Computed values

tricarbonyl(2,3-dimethylbutadiene)ruthenium adsorbed on Ru(0001), with a quarter layer of O in hcp hollows (2×2), not dissociated, surface concentration 0.99E14 cm-2 by r2SCAN+rVV10 (remark: at best metastable, as a reacted form is lower in r2SCAN+rVV10) → shortest adsorbate Ru–surface Ru bond length 2.72 Å, shortest C-Ru bond length between adsorbate and surface 2.17 Å, shortest O-Ru bond length between adsorbate and surface 2.14 Å, largest adsorption-induced change in C-O bond length 0.095 Å, largest adsorption-induced change in Ru-C bond length 0.089 Å, maximum adsorption-induced C–C bond length change -0.011 Å
InGaZnO4 in a low-density amorphous state at 4.75 g/cm³, O atom (neighbours In at 2.09 Å (which has 4 O), In at 2.10 Å (5 O), In at 2.14 Å (5 O); 2.46 Å from the defect) at an O vacancy holding one H (charge +1; as H on metal; the missing O was bonded to 3 In; nearest metals In at 1.9 Å, In at 2.1 Å, In at 2.1 Å, Zn at 3.2 Å and Zn at 3.4 Å) by LAK on r2SCAN geometries (remark: such values missed their lab check; a learned potential made the glass) → oxygen-17 quadrupolar coupling C_Q 4.22 MHz, quadrupole asymmetry parameter η 0.39
antiparallel bilayer SnSe2 sliding from AbC AcB to AbC BaC stacking, P⊥ = 4 GPa, sites bottom → top, anions uppercase by rev-vdW-DF2 (remark: not checked against measurements; sensitive to the choice of valence shells) → Frenkel-Kontorova shear soliton energy 1.279 eV/nm, EDW (tensile wall, FK model) 2.071 eV/nm, tensile soliton width (Frenkel-Kontorova model) 2.94 nm
a-GaZnO (Ga:Zn = 5:1), Zn atom (bonded to 4 O at 1.94 to 2.04 Å), pristine, quenched model 2 by HSE06 on r2SCAN geometries (remark: such values missed their lab check; a learned potential made the glass) → electric quadrupole interaction constant C_Q(⁶⁷Zn) -16.9 MHz